DFT results

r2SCAN+D3(BJ) run on TiMoReS6 [Cm], +1.2% [100] uniaxial strain finished: mean atomic volume = 18.0 Å³/atom